According to r2SCAN+rVV10, Bi_Se in free-standing monolayer 2H-WSe₂ (remark: a lower bound, as the guest's own compounds aren't counted; not checked against measurements) has a formation energy when neutral (W-rich, with Bi from solid Bi) of 1.79 eV and a formation energy when neutral (Se-rich, with Bi from solid Bi) of 2.61 eV.